DFT results

MoSnSe₄ (space group Imma) / DFT-PBEsol / enthalpy of formation: -0.31 eV per atom